DFT (PBEsol) run on polar orthorhombic (Pca21) Hf0.5Zr0.5O2 with La on 6.25% of the cation sites and compensating vacancies on 1.56% of the O sites, (001) film at +1% biaxial strain, one quasi-random Hf15Zr15La2O63 cell, uniform polarization reversal with the polar and spacer layers swapping roles (remark: the same calculation in r2SCAN+rVV10 missed its lab check; real films switch at far lower fields) finished: ideal coercive field from the steepest point of the switching energy profile, forward = 10.9 MV/cm, homogeneous-switching coercive field from the path's steepest slope, backward = 13.4 MV/cm
DFT (r2SCAN) run on polar orthorhombic (Pca21) ZrO2 with Si on 6.25% of the cation sites and uncompensated vacancies on 1.56% of the O sites, stress-free, one quasi-random Zr30Si2O63 cell, uniform polarization reversal through the tetragonal structure (remark: the same calculation in r2SCAN+rVV10 missed its lab check; real films switch at far lower fields) finished: ideal coercive field from the steepest point of the switching energy profile, forward = 30.7 MV/cm, homogeneous-switching coercive field from the path's steepest slope, backward = 12.8 MV/cm
DFT (PBEsol) run on polar orthorhombic (Pca21) HfO2 with Nb on 6.25% of the cation sites and N on 3.12% of the anion sites, stress-free, one quasi-random Hf30Nb2O62N2 cell, uniform polarization reversal with the polar and spacer layers swapping roles (remark: the same calculation in r2SCAN+rVV10 missed its lab check; real films switch at far lower fields) finished: ideal coercive field from the steepest point of the switching energy profile, forward = 14.3 MV/cm, homogeneous-switching coercive field from the path's steepest slope, backward = 14.5 MV/cm
DFT (PBEsol) run on V,N-codoped polar orthorhombic Hf0.5Zr0.5O2 (Pca2₁) with V on 12.5% of cation sites and N on 6.25% of anion sites, stress-free, one Hf14Zr14V4O60N4 SQS, homogeneous ferroelectric reversal along the tetragonal-mediated path (remark: the same calculation in r2SCAN+rVV10 missed its lab check; the tetragonal structure is distorted; real films switch at far lower fields) finished: ideal coercive field from the steepest point of the switching energy profile, forward = 29.5 MV/cm, homogeneous-switching coercive field from the path's steepest slope, backward = 19.5 MV/cm
DFT (LDA) run on polar orthorhombic HfO2 (space group Pca2₁), (011) film, biaxial strain ε = +2%, uniform switching, tetragonal pathway (remark: the same calculation in r2SCAN+rVV10 missed its lab check; the tetragonal structure is distorted; real films switch at far lower fields) finished: ideal coercive field from the steepest point of the switching energy profile, forward = 17.0 MV/cm, homogeneous-switching coercive field from the path's steepest slope, backward = 17.0 MV/cm
DFT (LDA) run on polar orthorhombic (Pca21) Hf0.5Zr0.5O2 with C on 3.12% of the cation sites, stress-free, one quasi-random Zr16Hf15CO64 cell, uniform polarization reversal with the polar and spacer layers swapping roles (remark: the same calculation in r2SCAN+rVV10 missed its lab check; real films switch at far lower fields) finished: ideal coercive field from the steepest point of the switching energy profile, forward = 13.6 MV/cm, homogeneous-switching coercive field from the path's steepest slope, backward = 6.7 MV/cm
r²SCAN+rVV10 run on wurtzite GaN alloyed with Mg and Si at 25% and 25% of the cation sites, respectively, unstressed, one Ga24Mg12Si12N48 SQS, uniform polarity inversion across the flat-layer hexagonal state (remark: this method missed its lab check; real films switch at far lower fields) finished: ideal coercive field from the steepest point of the switching energy profile, forward = 42.3 MV/cm, homogeneous-switching coercive field from the path's steepest slope, backward = 42.7 MV/cm
DFT (PBEsol) run on wurtzite GaN with Ca on 8.33% of the cation sites and Ta on 4.17% of the cation sites, stress-free, one quasi-random Ga42Ca4Ta2N48 cell, uniform polarization reversal through the layered hexagonal structure (remark: the same calculation in r2SCAN+rVV10 missed its lab check; real films switch at far lower fields) finished: ideal coercive field from the steepest point of the switching energy profile, forward = 31.5 MV/cm, homogeneous-switching coercive field from the path's steepest slope, backward = 32.4 MV/cm